Simulation summary

NiMo₂O₇ (space group P1̄) | r2SCAN+U+rVV10 | max. atomic moment: 1.67 μ_B | saturation magnetisation μ_0M_s: 0.00 T | energy by which FM order is favored over the best competing order: -3 meV per magnetic atom
Sc₃Ge (space group Pnma) | derived from the RPA on the volume (on r2SCAN's orbitals) | density (RPA): 3.93 g cm⁻³